DFT results

Q: What does r2SCAN give for MgRbCsI4 (I4mm)?
A: The formation energy is -1.65 eV atom⁻¹.

Q: What does MS0 give for Al4Se3S2 (C2/m) (remark: doubtful: it includes the strain energy of another functional's geometry)?
A: The formation energy is -0.76 eV atom⁻¹.